compound	symmetry	system	method	remark	result
rhombohedral antimony telluride	R-3m, #166	Ge incorporated on the Sb sublattice	r2SCAN+rVV10 with HSE06 band edges	this method missed its lab check	most positive stable charge state 0.00 e; lowest charge state that is stable -1 e
YAG (YAG)	Ia-3d, #230	Mg in an interstitial position	HSE06	a lower state may be missing; a further charge may be stable; this method missed its lab check	most positive stable charge state 2 e; lowest charge state that is stable 0.00 e
2H-MoS2	P63/mmc	Ta on Mo's site	DD-RSH-CAM	this method missed its lab check	most positive stable charge state 0.00 e; lowest charge state that is stable -1 e
vacant W site in freestanding monolayer WSi2N4	-	-	dielectric-dependent range-separated hybrid r2SCAN	a further charge may be stable	maximum stable charge state 0.00 e; stable charge state, min. -2 e
BN (boron nitride)	F-43m, #216	P in an interstitial position	r2SCAN with HSE06 band edges	a lower state may be missing; a further charge may be stable; the guest may have taken a host atom's site	most positive stable charge state 3 e
B-tantalum pentoxide	-	H incorporated on the O sublattice, 8f site, 2-fold Ta coordination, ⟨d⟩ = 1.92 Å	r2SCAN with HSE06 band edges	a further charge may be stable; this method missed its lab check	most positive stable charge state 1 e; lowest charge state that is stable 0.00 e
zinc-blende silicon carbide	-	Al incorporated on the C sublattice	r2SCAN with HSE06 band edges	a further charge may be stable; a charge may not be stable; this method missed its lab check	most positive stable charge state 5 e
ferroelectric lithium tantalate	R3c, #161	W in an interstitial position	HSE06	a lower state may be missing; a further charge may be stable; the guest may have taken a host atom's site; this method missed its lab check	most positive stable charge state 6 e
wurtzite GaN	P63mc	F on N's site	DD-RSH-CAM	a further charge may be stable	most positive stable charge state 2 e; lowest charge state that is stable 0.00 e
A-type lanthanum oxide	-	C in an interstitial position	r2SCAN with HSE06 band edges	a lower state may be missing; a further charge may be stable	most positive stable charge state 4 e; lowest charge state that is stable -2 e
baddeleyite-type hafnium oxide	-	Li in an interstitial position	HSE06	a lower state may be missing; the carriers may be the host's own; a further charge may be stable; this method missed its lab check	most positive stable charge state 1 e; lowest charge state that is stable 0.00 e
alpha-arsenic triselenide	-	Ta in an interstitial position	HSE06	a lower state may be missing; a charge may not be stable; a further charge may be stable; this method missed its lab check	most positive stable charge state 4 e